Calculated properties

the reaction SiCl3CH3* → SiCl2CH3* + Cl* on Si-terminated NiSi2(111)
functional: rev-vdW-DF2
dTS(Si-Cl), breaking bond: 2.25 Å
modulus of the imaginary harmonic frequency of the transition structure on a rigid slab: 54 1/cm
q_ads(TS), net Bader charge: -0.50 e
ZPE correction to Ea,fwd: -0.02 eV

dissociation of TaH2Cl3⁻ into TaHCl3⁻ and H in the gas phase
functional: ωB97M-V//ωB97X-D3(BJ)
remark: not checked against measurements
dissociation energy (T = 0 K): 2.70 eV